{"compound": "In₂S₂Te", "space_group": "I4₁md, no. 109", "method": "mBJ", "calculated direct band gap [eV]": 2.448}